Task: estimate the r2SCAN-D4/SMD//B3LYP-D4 result for aqueous Si–Si bond cleavage in Si(OH)3-SiH3 (a cluster model of silicon) by H2O with the assistance of NH3 (3 further explicit waters, etchant at 1 mol/L, associative path) (remark: this method missed its lab check).
Answer: Gibbs energy barrier at 25 °C (largest rise from the reactants or any minimum reached first) 52.1 kJ/mol and log10 of the Eyring rate per bond in s⁻¹ (25 °C, 1 mol/L of etchant) 3.7

Task: estimate the r2SCAN+rVV10 result for Cu_4 on W(110)-(2×1)-O (0.5 ML, threefold hollow sites) (lowest flat-lying form).
Answer: shortest Cu-Cu distance within the cluster 2.26 Å, shortest distance to a surface O atom 1.95 Å, net Bader charge on the cluster 0.27 e, net Hirshfeld spin moment on the cluster 0.0 μB and adhesion energy against the free cluster frozen in this shape (positive if bound) 7.52 eV

Q: What does ωB97M-V with measured sublimation enthalpies and rev-vdW-DF2's formation energy of the solid give for the reaction Ti(N(CH3)2)4(g) + Si2Cl6(g) + H2(g) → TiSi2(s) + 4 CH3NCH2(g) + 6 HCl(g) (remark: this method missed its lab check)?
A: The reaction enthalpy at 298 K is 8.03 eV.

Q: What does HISS give for a three-coordinated Si dangling-bond site (neighbours: two Si, one O) near the interface of Al-doped HfO2/SiO2 on a Si(001) substrate (0.6 Å into the Si from interface 1, the upper (001) face of Si against SiO2) (remark: one site in one model; shallow levels aren't counted)?
A: The stable charge with the Fermi level at the VBM of Si is 1 e and the stable charge with the Fermi level at the CBM of Si is 0.00 e.

Task: estimate the DFT (r2SCAN) result for gadolinium-doped wurtzite GaN (33.3% of cation sites) ((0001) film at -3% biaxial strain, one quasi-random Ga32Gd16N48 cell, single domain) (remark: not checked against measurements).
Answer: elastic constant C11 226 GPa, elastic constant C12 124 GPa, elastic constant C13 119 GPa, elastic constant C33 267 GPa and elastic constant C44 37 GPa

Task: estimate the optB88-vdW//rev-vdW-DF2 result for cyclo[C(CHC)CHCHCHCH]* → CHCHC(CHC)CHCH* on Ni(111) (remark: the same calculation in rev-vdW-DF2 missed its lab check).
Answer: activation barrier from the adsorbed reactant 1.06 eV

Task: estimate the HSE06-D3(BJ)//r2SCAN+rVV10 result for the reaction SiMe3(NMe2) → SiMe3* + NMe2* (dissociative adsorption) on unpassivated Si(100) p(2×2) surface with buckled dimers (1.18 nm² cell) (remark: not checked against measurements).
Answer: adsorption energy before reaction (negative if bound) -1.87 eV and reaction energy (from the separated reactants to the product) -2.73 eV

Q: What does PBE0-D3(BJ)/SMD//B3LYP-D4 with no outer waters give for the aqueous half-reaction [RuF(OH)(H2O)4]²⁺ + H⁺ + e⁻ ⇌ [RuF(H2O)5]²⁺ (remark: the same calculation in ωB97M-V/SMD missed its lab check; the method's mean absolute error on like measurements is 0.38 V)?
A: The standard reduction potential vs SHE is 1.28 V.

Q: What does ωB97X-D3(BJ) give for gaseous W(OSi(OH)(OSiH3)2)F5?
A: The dipole moment is 2.93 D.

Task: estimate the PBE0-D3(BJ)//ωB97X-D3(BJ) result for the gas-phase dissociative electron attachment e⁻ + nBuSH → CH3CH2CH2CHSH + H⁻ (parent molecule: 1-butanethiol) (remark: not checked against measurements).
Answer: thermochemical threshold energy at 0 K 3.21 eV

Task: estimate the DFT (r2SCAN) result for self-trapped holes (a peroxide at charge +2) in amorphous In-Ga oxide (In:Ga = 1:2) (on atoms within a few Å of an O site at the top of the valence band, originally bonded to Ga at 1.95 Å, In at 2.14 Å, In at 2.23 Å) (remark: a learned potential made the glass; not checked against measurements, and a related check on crystals missed; a single hole may be bound too weakly; one site in one model).
Answer: effective correlation energy U -0.08 eV

Task: estimate the DFT (r2SCAN) result for amorphous In2O3 containing an O_i defect (at a site where it rests at charge 0 as a peroxide ion, with O bonded to In at 2.13 Å, and O bonded to In at 2.11 Å, In at 2.17 Å) (remark: a learned potential made the glass; not checked against measurements, and a related check on crystals missed; a single hole may be bound too weakly; one site in one model; includes a lasting rearrangement of the glass).
Answer: effective correlation energy U -0.39 eV